Computed values

compound, space group, system, functional, remark, result
CTe2, Pbcn, under 1 GPa pressure, GW (G₀W₀@HSE06), -, calculated band gap 1.40 eV
K2MgZrSe3S, C2/m, "C2/m-type order, 50% pairs of dissimilar atoms", PBEsol, -, volume 24.9 Å³ per atom
C4H6N2S2Sn, Pmmn, -, HSE06+D3, -, calculated band gap 5.05 eV
BaCaScNbO6, R3, -, PBEsol, -, volume 13.1 Å³ per atom
MgHg2Zn3Te6, Pmm2, -, LDA, doubtful: it includes the strain energy of another functional's geometry, formation energy -0.33 eV per atom
Hg7Cu, Fmmm, -, PBEsol, -, density of states within about 0.2 eV of the Fermi level 0.329 states/eV per atom
Ni2CuSn4, R-3m, -, r2SCAN, -, formation energy -0.12 eV per atom
Zn3HgS3Se, Amm2, -, PBEsol, -, bulk modulus 70 GPa